Calculated properties

According to r2SCAN, Cl2 H3 Rb5 (010) in #12 (6.5 Å film) (remark: doubtful: the cells may differ in a second way, such as a distortion that only some of them made, so their differences needn't come from the stated change) has an E_vac − E_CBM of 0.3 eV.
At the r2SCAN+rVV10 level, Cd3 S2 Te3 Zn2 (100) in #44 (6.4 Å film) shows an E_vac − E_CBM of 3.9 eV.
According to PBEsol+D3(BJ), the (010) surface of AgZnGaSe3 in Cm (6.0 Å film) has an E_vac − E_CBM of 4.0 eV.
According to r2SCAN+rVV10, Pb3 S1 Se4 Sn2 (100) in #139 (8.5 Å film) has an E_vac − E_CBM of 3.5 eV.
At the r2SCAN+rVV10 level, Ba1 Br2 Hg1 O2 Pb1 (010) in #8 (10.3 Å film) shows an E_vac − E_CBM of 2.2 eV.
According to AM05, Br1 Cs2 I3 Sn1 (100) in #71 (11.5 Å film) has an E_vac − E_CBM of 3.1 eV.
At the HSE06 level, the (010) surface of Lu2Te3 in Fddd (11.9 Å film) shows an E_vac − E_CBM of 3.9 eV.
At the HISS+SOC level, Ag1 Sb1 Se1 (010) in #62 (4.3 Å film) shows an E_vac − E_CBM of 4.6 eV.
At the PBEsol level, the (010) face of TlCdBr3 (thallium cadmium bromide) in #62 (4.1 Å film) shows an E_vac − E_CBM of 3.1 eV.
At the BEEF-vdW level, the (001) surface of Ca2WO5 in C2 (10.7 Å film) shows an E_vac − E_CBM of 2.1 eV.
At the PBEsol level, a (0001) film of Gd2O3 (about 12 Å thick, with Se for the outermost O) shows an E_vac − E_CBM of 5.5 eV.
At the PBEsol+SOC level, the (0001) surface of HoH3O3 in P63/m (3.5 Å film) shows an E_vac − E_CBM of 3.4 eV.
According to LDA, the (110) face of KHfO3 (potassium hafnium oxide) in #15 (7.7 Å film) has an E_vac − E_CBM of 1.5 eV.
According to r2SCAN+rVV10, a 2D slab of Sb4 Se1 Te5 in #10 (2 layers) has an E_vac − E_CBM of 4.4 eV.
According to r2SCAN, Ba1 F4 H2 O2 Te1 (100) in #31 (4.1 Å film) has an E_vac − E_CBM of 1.4 eV.
At the mTASK level, the (001) face of HfSnO4 (hafnium tin oxide) in #13 (10.5 Å film) shows an E_vac − E_CBM of 2.6 eV.
At the r2SCAN+D3(BJ)-ATM level, Cl2 I1 Rb1 Sn1 (001) in #11 (8.2 Å film) shows an E_vac − E_CBM of 2.8 eV.
At the r2SCAN level, Al2 In1 P1 Sb2 (11-20) in #156 (4.3 Å film) shows an E_vac − E_CBM of 3.6 eV.
At the LDA level, a sheet of AlTe in C2/m (2 layers) shows an E_vac − E_CBM of 3.5 eV.
At the r2SCAN level, a 2D slab of Mg2Al2Se5 (magnesium aluminum selenide) in #164 (1 layer) shows an E_vac − E_CBM of 3.1 eV.
According to vdW-DF3-opt2, the (10-10) surface of CdZn2S2Se in P63mc (6.8 Å film) has an E_vac − E_CBM of 4.3 eV.
At the r2SCAN+D3(BJ)-ATM level, a 2D slab of Hf3PtSe8 (hafnium platinum selenide) in #12 (1 layer) shows an E_vac − E_CBM of 4.8 eV.
According to r2SCAN+SOC, the (11-20) face of RbLi2BiCl6 (rubidium lithium bismuth chloride) in #148 (9.9 Å film) has an E_vac − E_CBM of 4.1 eV.
At the HSE06+D3 level, a 2D slab of HfZrTi2S8 (hafnium zirconium titanium sulfide) in #12 (2 layers) shows an E_vac − E_CBM of 5.5 eV.